crystal, functional, remark, r(Ta···N) of the scissile bond in the transition structure [Å], net Bader charge of the adsorbate at the transition state [e], ΔE_ZPE‡ for the forward reaction [eV]
surface reaction TaNCl2(ads) → TaCl2(ads) + N(ads) on ε-TaN(10-11) with N termination, rev-vdW-DF2, the saddle has no imaginary mode on a rigid slab, 3.35, -0.93, -0.03